Crystal & System & Method & min. O-Zr bond distance [Å] & Largest bonded O–Zr distance [Å] & d(O–C_ads) [Å] \\
\hline
hydroxylated m-ZrO₂(1̄11) slab with 4.5 bridge-bonded OH per nm² of surface & surface O atom (bonded to 3 Zr, and to C of the adsorbate; 0.6 Å below the adsorbate-free surface's top heavy atom) beside intact adsorbed hexafluorobutadiene, adsorbed at an areal density of 0.75/nm² & r2SCAN+rVV10 & 2.22 & 2.71 & 1.34 \\